First-principles data

r2SCAN with HSE06 band edges gives O-site F in BaAg2O2 (I4_1/amd) a unpaired electrons (charge +1) of 0.00, a unpaired electrons (charge 0) of 1 and a unpaired electrons (charge -1) of 0.00.